First-principles data

Cu₆NiPt (space group P4/mmm), gold dopant on a platinum site, 1 in 4 by DFT (PBEsol) => substitution energy E_sub 0.20 eV
arsenic(III) sulfide (space group C2/m), selenium dopant on an arsenic site (6-fold site), 1 in 12 by DFT-LDA (remark: doubtful: it includes the strain energy of another functional's geometry) => substitution energy E_sub 1.51 eV
tantalum disulfide, bismuth dopant on a tantalum site in a sheet, under +4% of biaxial strain in its plane, 1 in 12 by DFT (PBEsol) (remark: doubtful: it includes the strain energy of another functional's geometry) => substitution energy E_sub 2.29 eV
Al₈TiTa (space group P2/m), lead dopant on an aluminum site (site 1 of 4), 1 in 32 by r2SCAN+SOC (remark: doubtful: it includes the strain energy of another functional's geometry) => substitution energy E_sub 1.57 eV
AlIn₂ScO₆ (space group R3), zinc dopant on an aluminum site, 1 in 4 by DFT (PBE) => substitution energy E_sub 5.84 eV
Sc₂PBr₃ (space group P4/mmm), tellurium dopant on a phosphorus site, 1 in 4 by PET-OMAD-S (machine-learned potential) => substitution energy E_sub -0.97 eV
Ge2SiN4 (space group P21/m), C substituting for N (site 3 of 4), 1 in 16 by PBEsol+D3(BJ) (remark: doubtful: it includes the strain energy of another functional's geometry) => substitution energy E_sub 3.58 eV
layered hexagonal aluminum nitride, gallium dopant on an aluminum site, 1 in 16 by DFT (PBE) => substitution energy E_sub 2.37 eV
rock-salt lead telluride (space group Fm-3m), phosphorus dopant on a tellurium site, 1 in 16 by MACE-MPA-0 (machine-learned potential) => substitution energy E_sub 1.60 eV
MoTaSe₄ (space group P-6m2), tellurium dopant on a selenium site (next to 3 Ta), 1 in 16 by PBE+D3(BJ) => substitution energy E_sub 0.89 eV
NbTaO₅ (space group P2/m), fluorine dopant on an oxygen site (next to 2 Nb), 1 in 20 by DFT (PBE) => substitution energy E_sub 0.02 eV
MoWTa (space group I4mm), zirconium dopant on a tantalum site, 1 in 9 by DFT (PBEsol) => substitution energy E_sub 0.50 eV
Sc6CdIn (space group P-6m2), Ta substituting for Sc (site 2 of 2), 1 in 18 by DFT (PBEsol) => substitution energy E_sub 0.91 eV
trigonal tellurium, bismuth substitutional, 1 in 27 by PBE+D3 (remark: doubtful: it includes the strain energy of another functional's geometry) => substitution energy E_sub -0.21 eV
NbAs (space group I41md), Ti substituting for Nb, 1 in 18 by MACE-MPA-0 (machine-learned potential) => substitution energy E_sub -0.41 eV
indium (space group I4/mmm), cadmium substitutional, 1 in 27 by r2SCAN meta-GGA => substitution energy E_sub 0.13 eV
Ga2BP3 (space group Cc), Se substituting for P (site 2 of 3), 1 in 18 by PBEsol+D3 (remark: doubtful: it includes the strain energy of another functional's geometry) => substitution energy E_sub 0.72 eV
Ga₂InP₂As (space group I-4m2), germanium dopant on an arsenic site, 1 in 5 by MACE-MPA-0+D3(BJ) (machine-learned potential) => substitution energy E_sub 0.87 eV
InSc₂N₃ (space group P-3m1), aluminum dopant on an indium site, 1 in 6 by SevenNet-l3i5 (machine-learned potential) => substitution energy E_sub -2.31 eV
SnSiO4 (space group Cmmm), Ag substituting for Si, 1 in 4 by DFT (PBEsol) => substitution energy E_sub 8.87 eV
ordered W₀.₇₅Mo₀.₂₅Se₁.₇₅Te₀.₂₅ (space group Cm), indium dopant on a tungsten site (site 1 of 3), 1 in 6 by r2SCAN+rVV10+SOC (remark: doubtful: it includes the strain energy of another functional's geometry) => substitution energy E_sub 3.57 eV
NbBiCa₂O₆ (space group Amm2), lead dopant on a calcium site, 1 in 8 by r2SCAN meta-GGA => substitution energy E_sub 4.11 eV
Mg5Pb (space group P-62m), Zn substituting for Mg (next to 10 Mg and 2 Pb), 1 in 30 by optB88-vdW (remark: doubtful: it includes the strain energy of another functional's geometry) => substitution energy E_sub 0.12 eV
SnHfO₄ (space group Cmmm), aluminum dopant on a tin site, under +1.6% of biaxial strain in the (100) plane ({110} on the underlying tetragonal axes), 1 in 4 by DFT (PBE) (remark: doubtful) => substitution energy E_sub -0.59 eV
ordered In₀.₅Ga₀.₅P (space group Cm), arsenic dopant on a phosphorus site (site 2 of 6), 1 in 18 by r2SCAN meta-GGA => substitution energy E_sub 0.10 eV
ordered In₀.₂₅Al₀.₇₅As (space group P-43m), germanium dopant on an aluminum site, 1 in 12 by DFT (PBEsol) (remark: doubtful: it includes the strain energy of another functional's geometry) => substitution energy E_sub 1.69 eV
GeSiO4 (space group C2221), P substituting for O (site 1 of 2), 1 in 16 by WC (remark: doubtful: it includes the strain energy of another functional's geometry) => substitution energy E_sub 5.19 eV
bcc rubidium, potassium substitutional, 1 in 32 by SevenNet-l3i5 (machine-learned potential) => substitution energy E_sub 0.00 eV
ordered Hf₀.₂Ti₀.₈N (space group R-3m), lead dopant on a hafnium site, 1 in 4 by SevenNet-0 (machine-learned potential) => substitution energy E_sub 6.73 eV
ordered TaWSe₂.₅Te₁.₅ (space group P3m1), arsenic dopant on a selenium site (site 2 of 5), 1 in 15 by optB88-vdW => substitution energy E_sub 1.64 eV
Al₂InAs₃ (space group P3m1), silicon dopant on an aluminum site (site 2 of 2), 1 in 8 by DFT (PBEsol) => substitution energy E_sub 1.58 eV
CdInAlO4 (space group Imma), Ga substituting for Cd, 1 in 4 by PBEsol+D3 => substitution energy E_sub 0.03 eV